crystal  symmetry  method  remark  atomic volume [Å3/atom]
NbPtPd4  Cmmm  HSE  -  15.2
tetragonal Fe1 Ge2 Mn4 N2 V1  #97  BEEF-vdW  doubtful  11.3